Computed values

We ran RPBE ΔSCF on r2SCAN+rVV10 geometries on a surface Rh atom (bonded to 9 Rh, and to O of the adsorbate; 0.1 Å above the adsorbate-free surface's top heavy atom; one of 2 alike) beside intact adsorbed acetylacetone (enol) on clean Rh(111) surface (1.01 nm⁻² coverage) (remark: its lab check passed, but had no case like this) and found that its EB(Rh 3d5/2) (EF = 0, calibrated to one experimental line) is 306.85 eV and its XPS chemical shift of Rh 3d5/2 from the substrate component is -0.37 eV.